DFT results

| Crystal | System | Functional | Remark | Result |
|---|---|---|---|---|
| a-HfO2 with a surface OH coverage of 6.7 per nm² | trimethoxy(phenyl)silane adsorbed, simulation cell cross-section 1.19 nm² | r2SCAN+rVV10 | includes a surface proton's move; one patch of a glass that a learned potential made | μ_cell(after adsorption) − μ_cell(before adsorption), positive for the positive end outward 0.16 e Å; ΔE_ZPE of adsorption 0.07 eV; harmonic-limit adsorption entropy at 250 °C, 1 bar -263 J/(mol K) |
| Ru(0001) precovered with one monolayer of H in threefold fcc hollows | butanethiol adsorbed, simulation cell cross-section 1.01 nm² | r2SCAN+rVV10 | - | μ_cell(after adsorption) − μ_cell(before adsorption), positive for the positive end outward 0.29 e Å; ΔΦ -0.51 eV; ΔE_ZPE of adsorption 0.01 eV; harmonic-limit adsorption entropy at 250 °C, 1 bar -167 J/(mol K) |
| bare Cu(111) | HCOOH adsorbed, 0.88 nm² cell | r2SCAN+rVV10 | - | μ_cell(after adsorption) − μ_cell(before adsorption), positive for the positive end outward 0.35 e Å; ΔΦ -0.72 eV; ΔE_ZPE of adsorption 0.01 eV; harmonic-limit adsorption entropy at 250 °C, 1 bar -146 J/(mol K) |
| methylated amorphous SiO2 (a model of SiOCH), with 2.8 Si-CH3 and 1.4 OH per nm² | thiophene adsorbed, 1.45 nm² cell | r2SCAN+rVV10 | one patch of a glass that a learned potential made; the slab may have a lower form | μ_cell(after adsorption) − μ_cell(before adsorption), positive for the positive end outward 0.00 e Å; ΔE_ZPE of adsorption 0.02 eV; harmonic-limit adsorption entropy at 250 °C, 1 bar -146 J/(mol K) |